Formula & Case & Functional & Remark & Result \\
\hline
alpha-quartz O2Si & H-As pair (H_i–As_Si), charge -1, spin 1/2, about C1 symmetry, nucleus: As with 3 O at 1.87 to 1.98 Å, part of the defect and with the most spin & HSE06 hybrid DFT & this charge is never the stable one & arsenic-75 quadrupolar coupling constant CQ -272 MHz; electric field gradient asymmetry parameter 0.21; Voronoi spin population of the atom 0.679 electrons; integrated s spin density inside the atomic PAW sphere 0.013 electrons; l = 1 component of the spin population in the atom's PAW sphere 0.378 electrons; atomic d spin population ρd (PAW sphere) 0.009 electrons \\
amorphous InGaZnO4 (a-InGaZnO4) & O atom (bonded to 2 In and 1 Ga; 3.52 Å from the defect) at an O vacancy (charge +2; the missing O was bonded to 2 In and 1 Zn; nearest metals In at 1.9 Å, In at 2.3 Å, Zn at 2.4 Å, Ga at 3.4 Å and Ga at 3.5 Å) & r2SCAN meta-GGA & not checked against measurements; a learned potential made the glass; includes a lasting rearrangement of the glass; without the cell's charged background, about 0.2 eV higher per unit of positive charge; with the core hole its sign may differ & initial-state O 1s binding energy relative to the average for oxygen in the defect-free film -0.59 eV; initial-state ΔBE(O 1s) vs. the same atom without the defect -0.09 eV \\
the reaction CH3CHCH* → CH3CCH* + H* on Ru(0001) & - & RPBE//rev-vdW-DF2 & not checked against measurements & reaction energy with each species adsorbed separately -0.42 eV \\
clean monoclinic HfO2(-111) & ordered monolayer of the carboxylic acid C7H6O2 (R-COOH → RCOO* + H*, R = phenyl, H* on a surface anion), 4.58 molecules per nm², 2 per cell & BEEF-vdW on rev-vdW-DF2 geometries & this kind of calculation missed its lab check; such changes were mostly too negative & work function change upon coating (vacuum level shift, no band bending) -1.94 eV \\